Compound  Case  Theory  Remark  Result
the aqueous equilibrium [Ce(C6H4O2)(H2O)7]⁺ ⇌ [Ce(C6H4O2)(OH)(H2O)4] + 2 H2O + H⁺  ligand, in any protonation state: catecholate  ωB97M-V/C-PCM//B3LYP-D4 with no outer waters and a literature proton hydration energy  the same calculation in ωB97M-V/SMD missed its lab check  acidity constant pK_a at 25 °C 11.1
SbCl(OH)₂(aq) + H₂O = SbCl(OH)₃⁻ + H⁺  -  ωB97M-V/SMD//B3LYP-D4 with no outer waters and a literature proton hydration energy  this method missed its lab check; the method's mean absolute error on like measurements is 4.1 log units  acidity constant pK_a at 25 °C 4.2; standard Gibbs energy of reaction (ΔrG°) at 25 °C 23.9 kJ/mol
the aqueous equilibrium C2H5NO2 ⇌ C2H4NO2⁻ + H⁺  ligand, in any protonation state: glycinate  r2SCAN-D4/SMD//B3LYP-D4 with no outer waters and a literature proton hydration energy  the same calculation in ωB97M-V/SMD missed its lab check; the method's mean absolute error on like measurements is 3.4 log units  acidity constant pK_a at 25 °C 11.5
acid dissociation [La(H₂PO₄)(H₂O)₈]²⁺ ⇌ [La(HPO₄)(H₂O)₈]⁺ + H⁺ in water  ligand, in any protonation state: phosphate  ωB97M-V/C-PCM//B3LYP-D4 with no outer waters and a literature proton hydration energy  the same calculation in ωB97M-V/SMD missed its lab check  acidity constant pK_a at 25 °C 3.9
the aqueous equilibrium [Ga(C2H3O2)(H2O)5]²⁺ ⇌ [Ga(C2H3O2)(OH)(H2O)4]⁺ + H⁺  ligand, in any protonation state: acetate  ωB97M-V/SMD//B3LYP-D4 with 12 explicit outer waters plus a DLPNO-CCSD(T) correction found without them  the same calculation in ωB97M-V/SMD missed its lab check; the method's mean absolute error on like measurements is 1.9 log units; a structure keeps a stray imaginary mode  acidity constant pK_a at 25 °C 3.8
the aqueous equilibrium [Ru(C6H5N3)(H2O)5]²⁺ ⇌ [Ru(C6H4N3)(H2O)5]⁺ + H⁺  ligand, in any protonation state: benzotriazole  ωB97M-V/SMD//B3LYP-D4 with no outer waters and a literature proton hydration energy  this method missed its lab check; the method's mean absolute error on like measurements is 4.1 log units  acidity constant pK_a at 25 °C 2.4; standard Gibbs energy of reaction (ΔrG°) at 25 °C 14.0 kJ/mol
aqueous ionization of [VO(O₂)(H₂O)₄]⁺ to [VO(O₂)(OH)(H₂O)₂] and H⁺ accompanied by H₂O loss  ligand, in any protonation state: peroxide  ωB97M-V/SMD//B3LYP-D4 with 12 explicit outer waters  this method missed its lab check; the method's mean absolute error on like measurements is 1.6 log units  acidity constant pK_a at 25 °C 3.3; standard Gibbs energy of reaction (ΔrG°) at 25 °C 19.0 kJ/mol
the aqueous equilibrium [MoOF3(OH)(H2O)] ⇌ [MoO2F3(H2O)]⁻ + H⁺  -  ωB97M-V/C-PCM//B3LYP-D4 with no outer waters and a literature proton hydration energy  the same calculation in ωB97M-V/SMD missed its lab check  acidity constant pK_a at 25 °C -10.2